| Crystal | Symmetry | Functional | Result |
|---|---|---|---|
| orthorhombic ScTe3 | Cmcm | r2SCAN+rVV10 | mass density 6.34 g/cc; energy relative to competing phases 89 meV/atom; energy of cohesion 3.74 eV/atom; Fermi-level density of states 0.23 per eV per atom |
| V2CH | I41/amd | r²SCAN | volume per atom 8.5 A^3/atom |
| β-NiB4O7 | - | r2SCAN+U | magnetic moment per atom 0.00 μB per atom |
| Ti3AlB8 | P6/mmm | r²SCAN | calculated Eg 0.00 eV |